Simulation summary

According to PW91, Y3NbO7 (Cmmm) (at 5 GPa) has a hole mass (harmonic mean over directions) of 1.524 m_e.
At the PBEsol level, ordered Ge$_{0.25}$Si$_{0.75}$O$_2$ (P3, No. 143) shows a hole mass (harmonic mean over directions) of 1.868 m_e.